DFT results

When SnMgSeTe (space group P63mc) is calculated with r2SCAN+rVV10, the frequency of the lowest Γ-point optical mode (negative values denote imaginary frequencies) is 18.06 cm^-1.

When RbLiZnF₆ (space group P312) (uniaxial strain ∥ [0001]: +0.75%) is calculated with HSE06 hybrid DFT, the frequency of the lowest Γ-point optical mode (negative values denote imaginary frequencies) is -441.2 cm^-1.

We ran r2SCAN meta-GGA on gallium(III) nitride (uniaxial strain ∥ [11̄00]: +1.2%) and found that its frequency of the lowest Γ-point optical mode (negative values denote imaginary frequencies) is 137.3 cm^-1, its isotropic average of the lattice thermal conductivity tensor at 300 K is 223.2 W/(m·K), its κL (⊥ c, 300 K) is 223.4 W/(m·K), its κph ∥ c at 300 K is 222.9 W/(m·K) and its mean κ_lat of the monoisotopic crystal at T = 300 K is 309.6 W/(m·K). As measured, GaN (P63mc) has a thermal conductivity of 2 W/(cm K), or 200 W/(m K) (single crystal, 1e+18 carriers per cm³, in the basal plane, 298 K, n-type, laser flash). As measured, unstrained GaN (P63mc) has a thermal conductivity of 200 W/(m K) (along c). As measured, unstrained GaN (wurtzite, P63mc) has a thermal conductivity of 2.25 W/(cm K) (300 K).

We ran DFT (PBEsol) on LaAu₂ZnSi (space group I4̄m2) and found that its frequency of the lowest Γ-point optical mode (negative values denote imaginary frequencies) is 42.22 cm^-1.